Calculated properties

With DFT (r2SCAN), we obtain for intermetallic Sc6NiRh5 [Immm] an interband contribution to ε_2 at 3 eV of 6.7 and an interband contribution to ε_2 at 5 eV of 13. With DFT (r2SCAN), we obtain for intermetallic Ca2PdPtZn [Imm2] a closest Pt–Zn contact distance of 2.56 Å, a closest Pd–Zn contact distance of 2.59 Å and a closest Ca–Pd contact distance of 3.01 Å.